Simulation summary

Formula; System; Functional; Remark; r(Cl-Si) [Å]; Height h above the top non-H atom of the adsorbate-free slab [Å]
2×1-reconstructed Si(100) slab with both atoms of every dimer singly H-terminated; "Cl atom (in Cl2HSi; bonded to Si; one of 2 alike) of the adsorbed product of the step Si-H* + SiHCl3 → Si-SiHCl2* + HCl, surface coverage 0.85 nm⁻²"; r2SCAN+rVV10; the product may have lower forms; 2.06; 3.2